Relaxed structures from a DFT study of these cases:
- interstitial Cl in Ni2Al3 (P-3m1)
- Cl on Al's site in Ni2Al3 (P-3m1)
- off-center Cl on Ni's site in Ni2Al3 (P-3m1)

They can include metastable forms and reference structures, such as a clean host or a free molecule. Learned potentials proposed many of the starting structures, and made any amorphous part.

A periodic cell (Al107ClNi72), relaxed in r2SCAN:
180
Lattice="0 0 14.5981 0 13.878 4.866 -12.0187 6.939 -4.866" pbc="T T T"
Al -8.018 4.633 -3.153
Al -12.002 11.681 -3.162
Al -9.954 8.075 -3.143
Al -10.023 5.796 -1.702
Ni -8.014 4.627 -0.709
Ni -4.017 4.63 -0.717
Ni -9.937 8.056 -0.669
Ni -6.005 8.096 -0.71
Ni -8.006 11.567 -0.708
Ni -12.016 11.651 -0.673
Ni -10.013 15.033 -0.71
Al -7.99 6.932 0.023
Al -4.003 6.939 0.002
Al -10.026 10.396 -0.031
Al -6.005 10.41 0.003
Al -12.012 13.898 0.022
Al -11.987 6.934 0.056
Ni -6 5.779 0.715
Ni -12.013 9.251 0.75
Ni -7.998 9.257 0.725
Ni -10.001 12.725 0.725
Ni -12.016 16.198 0.714
Al -3.997 4.626 1.707
Al -10 8.099 1.724
Al -6.001 8.095 1.715
Al -1.997 8.09 1.711
Al -12 11.573 1.725
Al -8.017 11.559 1.71
Al -4.009 11.564 1.708
Al -10.012 15.04 1.714
Al -6.014 15.031 1.707
Al -12.011 18.502 1.708
Cl -0.48 2.271 2.744
Al -6.025 12.712 3.148
Al -10.013 5.78 3.159
Al -6.005 5.78 3.157
Al -2.004 5.782 3.165
Al -4.001 9.247 3.154
Al -8.005 9.253 3.16
Al -10.009 12.726 3.16
Al -8.014 16.197 3.153
Ni -4.007 11.553 4.149
Ni -6.02 15.039 4.148
Ni -2.018 15.027 4.138
Ni -8.01 4.626 4.157
Ni -4.001 4.622 4.158
Ni -10.016 8.097 4.158
Ni -6.008 8.092 4.157
Ni -2.002 8.093 4.157
Ni -12.017 11.564 4.159
Ni -8.015 11.563 4.157
Ni -0.001 11.558 4.151
Ni -10.017 15.036 4.155
Ni -12.017 18.505 4.157
Al -4.038 13.859 4.776
Al -6.013 3.471 4.874
Al -8.013 6.939 4.865
Al -4.008 6.939 4.864
Al -10.016 10.408 4.869
Al -6.01 10.405 4.867
Al -2.003 10.403 4.868
Al -8.015 13.878 4.866
Al -10.016 17.346 4.865
Al -6.014 17.348 4.87
Al -2.008 3.499 4.998
Ni -4.002 2.316 5.576
Ni -10.015 5.782 5.579
Ni -6.012 5.783 5.581
Ni -2.006 5.802 5.592
Ni -8.011 9.252 5.58
Ni -4.008 9.251 5.577
Ni -10.015 12.722 5.579
Ni -6.017 12.717 5.574
Ni -2.009 12.715 5.572
Ni -8.016 16.189 5.576
Ni -4.014 16.185 5.572
Ni -9.998 19.645 5.593
Al -2.209 14.914 6.524
Al -8.014 4.626 6.579
Al -4.024 4.643 6.587
Al -10.01 8.092 6.579
Al -6.01 8.097 6.579
Al -2.006 8.104 6.582
Al -8.014 11.563 6.578
Al -4.014 11.567 6.572
Al -10.016 15.034 6.578
Al -6.016 15.023 6.57
Al -12.01 18.496 6.581
Al -8.006 18.497 6.583
Al -4.004 2.316 8.017
Al -0.003 2.313 8.026
Al -6.015 5.787 8.025
Al -2.003 5.783 8.024
Al -8.013 9.253 8.022
Al -4.006 9.256 8.021
Al 0.001 9.252 8.022
Al -10.013 12.719 8.02
Al -6.01 12.72 8.02
Al -2.002 12.679 8.025
Al -12.017 16.194 8.021
Al -8.008 16.191 8.021
Al -4.061 16.209 8.026
Ni -2.002 1.157 9.021
Ni -8.013 4.626 9.021
Ni -4.008 4.628 9.022
Ni -10.018 8.094 9.028
Ni -6.008 8.098 9.02
Ni -2.003 8.097 9.021
Ni -8.012 11.565 9.021
Ni -4.005 11.564 9.02
Ni -10.011 15.037 9.019
Ni -6.014 15.035 9.021
Ni -2.02 15.026 9.022
Al 0 -0.001 9.734
Al -6.011 3.471 9.732
Al -2.005 3.47 9.734
Al -8.008 6.938 9.721
Al -4.007 6.941 9.733
Al 0 6.939 9.732
Al -10.01 10.414 9.726
Al -6.006 10.411 9.732
Al -2.002 10.407 9.737
Al -12.016 13.892 9.698
Al -8.009 13.879 9.732
Al -4.004 13.879 9.72
Al -10.014 17.347 9.734
Ni -12.006 9.244 10.329
Ni -4.01 2.314 10.437
Ni -0.001 2.313 10.44
Ni -10.021 5.789 10.445
Ni -6.01 5.783 10.444
Ni -2.004 5.784 10.443
Ni -8.007 9.257 10.444
Ni -4.006 9.253 10.444
Ni -0.001 9.25 10.446
Ni -10.007 12.727 10.441
Ni -6.007 12.723 10.442
Ni -1.993 12.726 10.441
Ni -8.014 16.19 10.445
Al -4.009 4.63 11.442
Al -0.001 4.633 11.444
Al -6.013 8.096 11.445
Al -2.003 8.097 11.443
Al -8.003 11.568 11.445
Al -4.004 11.571 11.44
Al -10.019 15.03 11.444
Al -6.005 15.033 11.441
Al -2.001 15.028 11.448
Al -12.016 18.501 11.442
Al -0.004 2.311 12.849
Al -6.011 5.784 12.887
Al -2.009 5.791 12.883
Al -8.015 9.258 12.897
Al -4.008 9.253 12.885
Al -10.004 12.717 12.897
Al -6.004 12.723 12.887
Al -2 12.72 12.884
Al -8.013 16.188 12.885
Al -10.013 19.657 12.886
Ni -0.004 4.628 13.89
Ni -2.005 8.096 13.886
Ni -4.003 11.564 13.883
Ni 0.001 11.565 13.887
Ni -6.009 15.037 13.883
Al -2.024 3.472 14.519
Al -2.002 10.407 14.599
Al -8.008 13.88 14.6
Al -4.006 13.878 14.592
Al -10.015 17.349 14.596
Ni -1.996 5.772 15.31
Ni -4.002 9.251 15.308
Ni 0.001 9.254 15.309
Ni -6.007 12.722 15.308
Ni -2.004 12.718 15.304
Ni -8.013 16.195 15.308
Al -2.014 15.029 16.303
Al -2.002 12.709 17.743
Al -4.022 16.195 17.741
Al 0.001 9.251 17.753
Al -0.008 13.861 19.415
